First-principles data

| Crystal | Case | Theory | Remark | Core-level C 1s binding-energy shift (relative to C bonded to 3 H and C in gaseous SiH2(NEt2)2) [eV] |
|---|---|---|---|---|
| amorphous SiO2 with 4.1 Si-CH3 groups/nm² | C atom (in a molecule with no bond to the surface; bonded to 3 H and C; one of 4 alike) of intact adsorbed SiH2(NEt2)2, coverage 0.69 per nm² | PBEsol ΔSCF on r2SCAN+rVV10 geometries | not checked against measurements; one small patch, and a learned potential made the glass | -1.14 |